Computed values

1. gas-phase dissociation Y(OMe)3 → Y(OMe)2 + OCH3: B2GP-PLYP-D3(BJ)//ωB97X-D3(BJ) (remark: not checked against measurements) 0 K bond dissociation energy 4.72 eV
2. gas-phase dissociation SiH2(nBu) → SiH(nBu) + H: CCSD(T)//ωB97X-D3(BJ) (remark: not checked against measurements) 0 K bond dissociation energy 2.86 eV
3. gas-phase dissociation ZnMe(SiH3) → Zn(SiH3) + CH3: PBE0-D3(BJ)//ωB97X-D3(BJ) (remark: not checked against measurements) 0 K bond dissociation energy 2.91 eV
4. the gas-phase dissociation Ta(OH)3 → Ta(OH)2 + OH: CCSD(T)//ωB97X-D3(BJ) (remark: not checked against measurements; a ground state's spin is unsure) 0 K bond dissociation energy 5.27 eV